At the ωB97M-V/SMD//B3LYP-D4 level, the second transition state in the aqueous cleavage of the Si-N bond of Si(NHSiH3)2F-NHSiH3 (a cluster model of silicon nitride) by water (helped by H2PO4⁻) (3 further explicit waters, etchant at 1 mol/L, associative path; at this point: H transfer) shows a Wiberg bond index of the Si–N bond to the leaving group of 0.71, an IAO partial charge of the central Si of 1.76 e and a partial charge on the leaving nitrogen from intrinsic atomic orbital analysis of -1.14 e.